DFT results

Q: What does HSE06 give for the neutral Pt_Co defect in rhombohedral TiCoPtAl (R3m) (32-atom cell) (remark: doubtful)?
A: The net spin moment of the cell is 0.499 μB and the largest spin moment on one atom is 1.825 μB.